Simulation summary

Y4Sb3Bi [No. 221] / r²SCAN / cell length a: 6.239 Å
In2SnGeTe4 [No. 10] / r²SCAN / E_form: -0.2 eV atom⁻¹
Sr6Al3GaAs8 [No. 1] / PBEsol / E_form: -0.9 eV atom⁻¹
Hf2TaSi2, (100)-oriented slab, about 14 Å thick (on the ordered crystal's own axes), with Ti for the outermost Hf / r²SCAN (remark: doubtful) / workfunction: 4.2 eV
Co2ZnSn4 (10-11) [No. 166], 10.8 Å film / PBEsol / workfunction: 4.4 eV
ScBiFe2O6 [No. 38] / LDA (remark: not the ground state) / maximum site-projected spin moment: 3.880 Bohr magnetons
Ag8SeTe3 [No. 1], neutral vacant Ag site (next to 3 Ag, 1 Se and 3 Te), 24-atom cell / LDA / calculated occupied-unoccupied gap: 0.000 eV
La9Ga4 (101) [No. 87], 14.0 Å film / r²SCAN / calculated band gap Eg: 0.0 eV